L12 TiPd₃, r²SCAN geometry / r2SCAN + Boltzmann transport with a constant mean free path (remark: not checked against measurements) / [ρ(B) − ρ(0)]/ρ(0) (orbital, B ⊥ J, mean of three axes, Bλ = 100 T nm) 0.73 % / [ρ(B) − ρ(0)]/ρ(0) (orbital, B ⊥ J, mean of three axes, Bλ = 1000 T nm) 37 % / longitudinal orbital magnetoresistance Δρ/ρ at Bℓ = 100 T nm, averaged over three axes 0.12 % / longitudinal orbital magnetoresistance Δρ/ρ at Bℓ = 1000 T nm, averaged over three axes 0.63 %
gas-phase dissociative electron attachment e⁻ + butyrolactone → C4H5O2 (SMILES O=C1[CH]CCO1) + H⁻, parent molecule: γ-butyrolactone / ωB97M-V//ωB97X-D3(BJ) (remark: not checked against measurements) / thermodynamic threshold energy at 0 K 3.25 eV
cristobalite-like GeSe₂ (No. 122), yttrium at the germanium position, under the most favourable growth conditions for the dopant, Δμ_Y = -5.57 eV and Δμ_Ge = -0.9 eV relative to the elemental phases / r2SCAN+rVV10 with HSE06 band edges (remark: not converged with the cell's size; not checked against measurements) / formation energy at the VBM for charge state +1 1.83 eV / formation energy at the VBM for charge state -1 2.99 eV / defect formation energy E^f for a mid-gap Fermi level 1.80 eV
amorphous-phase Ga₂O₃, O atom (bonded to 3 Ga; 2.65 Å from the defect) at an O vacancy (charge 0; the missing O was bonded to 3 Ga; nearest metals Ga at 1.5 Å, Ga at 1.6 Å, Ga at 2.5 Å, Ga at 3.3 Å and Ga at 3.3 Å) / r2SCAN (remark: not checked against measurements; a learned potential made the glass; with the core hole its sign may differ) / initial-state O 1s core-level binding energy shift relative to the O average in the defect-free film -0.76 eV / O 1s binding energy shift without final-state effects, relative to the same atom in the absence of the defect -0.16 eV
intermediate in the gas-phase ligand-exchange reaction WCl₅ + AlI₃ → WCl₄I + AlClI₂, doublet, with both the old and the new bonds / PBE0-D3(BJ)//ωB97X-D3(BJ) (remark: not checked against measurements; strong spin-orbit coupling is left out) / enthalpy at 298 K with respect to the infinitely separated reactants -106.9 kJ mol⁻¹
Ru-for-Ta substitution in amorphous Ru₅₀Ta₅₀, avg. over sites / PBEsol on r2SCAN geometries (remark: not checked against measurements; a learned potential made the glass; only 2 sites gave a value) / substitution energy with bulk Ru and bulk Ta as reference states 0.34 eV
capture of a free electron by vapor-phase SiH₂(CO) with dissociation to SiH₂⁻ + CO / B2GP-PLYP-D3(BJ)//ωB97X-D3(BJ) (remark: not checked against measurements) / thermodynamic threshold energy at 0 K 0.02 eV
water-solvated Si(NH₂)₃-NH₂, unreacted, with the bond to be attacked shown as a dash / B3LYP-D4/C-PCM / internuclear distance of the scissile Si–N bond to the leaving group 1.724 Å
gaseous Sn(NHMe)(NEtMe), name: (ethylmethylamido)(methylamido)tin / r2SCAN-D4//ωB97X-D3(BJ) (remark: not checked against measurements) / IE_v 7.25 eV / IE_ad 6.95 eV / electron affinity (adiabatic) 0.37 eV / first VDE of the corresponding monoanion 0.74 eV
4-layer stack of H-MoTe2 in AbA BcB AbA BcB stacking, anions in capital letters, lowest plane first, electric field D/ε0 applied along the stacking axis, positive bottom to top, atoms not allowed to move / LDA (remark: not checked against measurements) / slope of the potential step versus applied field (out-of-plane electronic polarizability per unit area divided by ε_0) 25.34 Å
gas-phase reaction HfCp2(OEt)2 → HfCp2(OEt) + OEt / r2SCAN-D4//PBE0-D3(BJ) (remark: not checked against measurements) / bond dissociation enthalpy at 298 K 397.7 kJ mol⁻¹
pristine Cu(111), C atom (bonded to 2 H, N and C; one of 2 alike) of intact adsorbed ethylenediamine, at a coverage of 1.14/nm² / RPBE ΔSCF on r2SCAN+rVV10 geometries (remark: its lab check passed, but had no case like this; the hole is probably overscreened in this small cell) / EB(C 1s) (EF = 0, calibrated to one experimental line) 286.75 eV